Crystal & Space group & Case & Theory & Remark & Substitution energy [eV] \\
\hline
orthorhombic ordered BaSe0.25Te0.75 & Pmmm & Sb on the Te site (site 2 of 2), sublattice concentration 1/12 & TM & doubtful: it includes the strain energy of another functional's geometry & 2.66 \\